Simulation summary

In3GaSe4 (space group P3m1), neutral Ga vacancy, 32-atom cell by PBE+D3(BJ) -> mean outward relaxation of the nearest neighbours around the defect -0.538 angstrom, maximum atomic displacement in the host lattice 1.181 angstrom
ordered Ta$_{0.25}$Nb$_{0.75}$N (space group P$\bar{6}$m2) by GGA-PBEsol -> length of lattice vector a 2.954 angstrom, c lattice constant 11.05 angstrom